Computed values

At the r2SCAN level, a neutral vacant nickel site (next to 3 Al, 2 Ge and 8 Ni) in Ni4AlGe in Pmc2_1 (24-atom cell) shows a mean outward NN displacement Δr around the defect of -0.034 Å and a largest atomic shift in the host crystal of 0.255 Å.

According to r2SCAN, a neutral Sc-on-Mg antisite in MgSc2InN in P4/mmm (30-atom cell) has a mean outward NN displacement Δr around the defect of -0.008 Å and a largest atomic shift in the host crystal of 0.052 Å.

According to r2SCAN, a neutral vacant hafnium site in Sc2Hf2N3 in P-1 (28-atom cell) has a mean outward NN displacement Δr around the defect of 0.138 Å and a largest atomic shift in the host crystal of 0.164 Å.

At the PBEsol level, a neutral Al-on-V antisite in Ti5VAlC3 in R3m (40-atom cell) shows a mean outward NN displacement Δr around the defect of 0.007 Å and a largest atomic shift in the host crystal of 0.245 Å.